{"formula": "Zr4CS", "sg": "C2/m", "xc": "r²SCAN", "energy of formation [eV per atom]": -0.95}
{"formula": "Ti4Sn2CN", "sg": "P-3m1", "xc": "r²SCAN", "colour CIELAB (L*)": 76, "colour CIELAB (a*)": -1, "colour CIELAB (b*)": 4, "colour CIELAB (C*)": 4}
{"formula": "orthorhombic Co2ScGeC", "sg": "Cmcm, no. 63", "xc": "r²SCAN", "nearest neighbours (Co–C) [Å]": 1.71, "nearest neighbours (Co–Ge) [Å]": 2.32, "nearest neighbours (Sc–C) [Å]": 2.48}
{"formula": "hexagonal Ni2MgLa", "sg": "P63/mmc, no. 194", "xc": "r²SCAN", "electrons per atom (filled shells, La 5d)": 2.6, "band centre from the Fermi level (filled shells, La 5d) [eV]": -2.06, "electrons per atom (filled shells, La 4f)": 0.2, "band centre from the Fermi level (filled shells, La 4f) [eV]": -1.51, "electrons per atom (filled shells, Ni 3d)": 9.0, "band centre from the Fermi level (filled shells, Ni 3d) [eV]": -1.56}
{"formula": "tetragonal KBS2O8", "sg": "P4/ncc, no. 130", "xc": "r²SCAN", "gap slope with pressure [meV/GPa]": 115, "calculated gap slope with log volume [eV]": -2.94, "calculated least direct gap slope with log volume [eV]": -2.94, "hydrostatic bulk modulus [GPa]": 25.5}
{"formula": "Pd6Au5Zn", "sg": "Cmmm", "xc": "r²SCAN", "remark": "metallic, and in good metals electrons carry most of the heat", "bulk over shear modulus": 4.49, "longitudinal sound speed [km/s]": 3.80, "transverse sound speed [km/s]": 1.58, "mean sound speed [km/s]": 1.78, "Debye temperature [K]": 211, "minimum lattice thermal conductivity [W/(m K)]": 0.61}
{"formula": "rhombohedral CdK4As2", "sg": "R-3m, no. 166", "xc": "r2SCAN+rVV10", "energy above hull [meV/atom]": 0.0, "cohesive energy [eV/atom]": 2.12, "density [g/cm³]": 2.64}
{"formula": "tetragonal Zn4Co", "sg": "I4/mmm, no. 139", "xc": "r²SCAN", "absorption of a small sphere in water (400 to 700 nm) [μm²/μm³]": 12, "absorption of a small sphere in water (700 to 1350 nm) [μm²/μm³]": 3.7}